{"compound": "C32H24N6O2", "space_group": "P-1", "method": "r2SCAN+rVV10", "volume [Å³/atom]": 9.2}
{"compound": "Na2ScReO6", "space_group": "R-3", "method": "DFT-r2SCAN", "volume [Å³/atom]": 11.7}
{"compound": "YTaON2", "space_group": "P1", "method": "DFT-r2SCAN", "volume [Å³/atom]": 12.4}
{"compound": "NaScPuCl6", "space_group": "P-31c", "method": "r2SCAN+rVV10", "volume [Å³/atom]": 26.3}
{"compound": "Ba2PdBi2", "space_group": "C2/m", "method": "r2SCAN+rVV10", "volume [Å³/atom]": 33.5}
{"compound": "MoRh2Ir", "space_group": "Ama2", "method": "DFT-r2SCAN", "volume [Å³/atom]": 14.1}
{"compound": "C14 ZrAl2", "method": "DFT-r2SCAN", "volume [Å³/atom]": 17.6}
{"compound": "NiPdAu", "space_group": "P4/nmm", "method": "DFT-r2SCAN", "volume [Å³/atom]": 14.4}
{"compound": "VMnNi4", "space_group": "C2/m", "method": "DFT-r2SCAN", "volume [Å³/atom]": 11.2}
{"compound": "ordered ZrIn0.75Al0.25", "space_group": "P4/mmm", "method": "DFT-r2SCAN", "volume [Å³/atom]": 21.3}
{"compound": "Sr2Au2Ga", "space_group": "C2/c", "method": "DFT-r2SCAN", "volume [Å³/atom]": 25.9}
{"compound": "BaNiSb2", "space_group": "Cmcm", "method": "r2SCAN+rVV10", "volume [Å³/atom]": 25.9}
{"compound": "La4NiPt2", "space_group": "C2/m", "method": "DFT-r2SCAN", "volume [Å³/atom]": 28.7}
{"compound": "Sc3Mn8Al", "space_group": "P1", "method": "DFT-r2SCAN", "volume [Å³/atom]": 16.5}
{"compound": "RaVSe3", "space_group": "Cmc21", "method": "r2SCAN+rVV10", "volume [Å³/atom]": 26.0}
{"compound": "Cu5Se2S2", "space_group": "Cm", "method": "DFT-r2SCAN", "volume [Å³/atom]": 16.9}